Compound & Symmetry & System & Theory & Result \\
\hline
Pt7Pd & Fm-3m & at 12 GPa & optB86b-vdW & density of electronic states g(E) within roughly 0.2 eV on either side of the Fermi level 1.783 states/eV per atom \\
Cd$_6$Se$_5$Te & P$\bar{3}$m1 & - & DFT-PBEsol & ΔH$_f$ -0.43 eV/atom \\